First-principles data

Within r2SCAN, CaIr4B4 [#86] is found to have a nearest neighbours (B–B) of 1.85 Å, a nearest neighbours (Ir–B) of 2.10 Å and a nearest neighbours (Ca–B) of 2.88 Å. Cs2KNp2O7 [#2] was studied in r2SCAN+U, where its nearest neighbours (Np–O) equals 1.91 Å, its nearest neighbours (K–O) equals 2.99 Å and its nearest neighbours (Cs–O) equals 3.09 Å. Within r2SCAN, HfWSi [Pnma] is found to have a nearest neighbours (W–Si) of 2.51 Å and a nearest neighbours (Hf–Si) of 2.71 Å. Within r2SCAN, Mg3Pt2Ge3 [#63] is found to have a nearest neighbours (Pt–Ge) of 2.48 Å, a nearest neighbours (Mg–Ge) of 2.75 Å and a nearest neighbours (Mg–Pt) of 2.77 Å. TaCu4Zn5 [#123] was studied in r2SCAN, where its nearest neighbours (Cu–Zn) equals 2.52 Å and its nearest neighbours (Ta–Zn) equals 2.80 Å. Within r2SCAN, TaMoPd4 [#47] is found to have a nearest neighbours (Pd–Pd) of 2.72 Å, a nearest neighbours (Mo–Pd) of 2.76 Å and a nearest neighbours (Ta–Pd) of 2.78 Å. La4RuAu3 [Pm] was studied in r2SCAN, where its nearest neighbours (La–Ru) equals 2.40 Å, its nearest neighbours (La–Au) equals 3.05 Å and its nearest neighbours (Au–Au) equals 3.06 Å. YTi2Al5 [I4/mmm] was studied in r2SCAN, where its nearest neighbours (Ti–Al) equals 2.75 Å and its nearest neighbours (Y–Al) equals 2.90 Å. Within r2SCAN, AgPd2F5 [C2/m] is found to have a nearest neighbours (Pd–F) of 1.97 Å and a nearest neighbours (Ag–F) of 2.43 Å. ordered ZnBr1.5Cl0.5 [#25] was studied in r2SCAN+rVV10, where its nearest neighbours (Zn–Cl) equals 2.29 Å and its nearest neighbours (Zn–Br) equals 2.41 Å. Within r2SCAN+rVV10, CsUH2Cl8 [#2] is found to have a nearest neighbours (H–Cl) of 1.30 Å, a nearest neighbours (U–Cl) of 2.51 Å and a nearest neighbours (Cs–Cl) of 3.63 Å. Within r2SCAN+rVV10, C9H12O4 [P-1] is found to have a nearest neighbours (H–O) of 1.01 Å, a nearest neighbours (C–H) of 1.08 Å, a nearest neighbours (C–O) of 1.23 Å and a nearest neighbours (C–C) of 1.33 Å. Within r2SCAN, YAuSnS3 [#62] is found to have a nearest neighbours (Au–S) of 2.33 Å, a nearest neighbours (Sn–S) of 2.70 Å and a nearest neighbours (Y–S) of 2.71 Å. Within r2SCAN, ScPtCu [#63] is found to have a nearest neighbours (Sc–Cu) of 2.68 Å and a nearest neighbours (Pt–Cu) of 2.73 Å. Within r2SCAN, Cs3ZnF5 [I4/mcm] is found to have a nearest neighbours (Zn–F) of 1.89 Å and a nearest neighbours (Cs–F) of 2.93 Å. Within r2SCAN+rVV10, RbTl2TaCl8 [P2/m] is found to have a nearest neighbours (Ta–Cl) of 2.33 Å, a nearest neighbours (Tl–Cl) of 2.89 Å and a nearest neighbours (Rb–Cl) of 3.36 Å. Ca3Gd2Sb3O14 [C2/m] was studied in r2SCAN, where its nearest neighbours (Sb–O) equals 1.95 Å, its nearest neighbours (Ca–O) equals 2.24 Å and its nearest neighbours (Gd–O) equals 2.25 Å. Zr2Ti3S2 [#12] was studied in r2SCAN, where its nearest neighbours (Ti–S) equals 2.47 Å and its nearest neighbours (Zr–S) equals 2.73 Å. ScRu4ZnGa2 [#123] was studied in r2SCAN, where its nearest neighbours (Ru–Ga) equals 2.59 Å, its nearest neighbours (Ru–Zn) equals 2.59 Å and its nearest neighbours (Sc–Ru) equals 2.69 Å. Within r2SCAN, Y3Ag2In3 [P-62m] is found to have a nearest neighbours (Ag–In) of 3.01 Å and a nearest neighbours (Y–Ag) of 3.03 Å. Within r2SCAN, YAg6Si2 [#123] is found to have a nearest neighbours (Si–Si) of 2.28 Å, a nearest neighbours (Ag–Si) of 2.56 Å, a nearest neighbours (Ag–Ag) of 2.92 Å and a nearest neighbours (Y–Si) of 3.14 Å. La2Pt3AuZn4 [#115] was studied in r2SCAN, where its nearest neighbours (Pt–Zn) equals 2.50 Å, its nearest neighbours (Au–Zn) equals 2.56 Å and its nearest neighbours (La–Pt) equals 3.27 Å. Within r2SCAN, Zr2TiNb [Fm-3m] is found to have a nearest neighbours (Zr–Nb) of 3.00 Å and a nearest neighbours (Zr–Ti) of 3.00 Å. BaFeC [#129] was studied in r2SCAN+rVV10, where its nearest neighbours (Fe–C) equals 1.95 Å and its nearest neighbours (Ba–C) equals 3.15 Å. LaMg2Al [#216] was studied in r2SCAN, where its nearest neighbours (La–Al) equals 3.16 Å, its nearest neighbours (La–Mg) equals 3.16 Å and its nearest neighbours (Mg–Mg) equals 3.16 Å. PdCu2Au [#59] was studied in r2SCAN, where its nearest neighbours (Cu–Au) equals 2.61 Å and its nearest neighbours (Pd–Cu) equals 2.61 Å. Within r2SCAN+U+rVV10, Bi2CuF12 [#2] is found to have a nearest neighbours (Cu–F) of 1.90 Å and a nearest neighbours (Bi–F) of 1.96 Å. Within r2SCAN, MnPt12In3 [#123] is found to have a nearest neighbours (Mn–Pt) of 2.76 Å, a nearest neighbours (Pt–Pt) of 2.76 Å and a nearest neighbours (Pt–In) of 2.82 Å. Within r2SCAN+rVV10, Ca2Y3Te6 [#12] is found to have a nearest neighbours (Y–Te) of 3.07 Å and a nearest neighbours (Ca–Te) of 3.13 Å. Within r2SCAN, Gd2NCl3 [Pbcn] is found to have a nearest neighbours (Gd–N) of 2.27 Å and a nearest neighbours (Gd–Cl) of 2.77 Å. Within r2SCAN, Cu2ScF8 [#12] is found to have a nearest neighbours (Cu–F) of 1.86 Å and a nearest neighbours (Sc–F) of 2.00 Å. Within r2SCAN, Ni2PtCu5 [I4/mmm] is found to have a nearest neighbours (Ni–Cu) of 2.47 Å and a nearest neighbours (Pt–Cu) of 2.57 Å.